Calculated properties

1. conversion of the ring species cyclo[CH(O)CH2CH2CHCHCH]* to cyclo[CH(O)CH2CHCHCHCH]* with release of H* onto Ru(10-15): r2SCAN+rVV10//rev-vdW-DF2 (remark: not checked against measurements) reaction energy relative to isolated adsorbed species, without coadsorbate interactions -0.59 eV
2. amorphous SiO2 with 4.1 OH per nm², carrying the product of O-H* + Mo(C6H6)2 → O-Mo(C6H6)(C6H6·H)*, reaction Mo(C6H6)(C6H6·H)* + H2 → MoH(C6H6)(C6H6·H)* + H* (with that H on an atom that held the fragment, and then MoC12H14 leaves to the gas), 1.45 nm² cell: optB88-vdW//r2SCAN+rVV10 (remark: not checked against measurements; one patch of a glass that a learned potential made; the precursor's own reaction is doubtful; the slab has a lower form) adsorbed-product state energy with respect to the isolated reactants 0.01 eV, ΔEr for non-interacting reactants going to non-interacting products 1.54 eV, product desorption energy 1.52 eV
3. dissociation of adsorbed SiH(CH3)3 into adsorbed Si(CH3)3 and H on Mo(110): optB88-vdW//rev-vdW-DF2 (remark: not checked against measurements) reaction energy relative to isolated adsorbed species, without coadsorbate interactions -1.29 eV
4. reaction SiF* + H* → HF* + Si* on Si-terminated C54-TiSi2(111): r2SCAN+rVV10//rev-vdW-DF2 (remark: not checked against measurements; the surface itself rearranges) reaction energy relative to isolated adsorbed species, without coadsorbate interactions 1.35 eV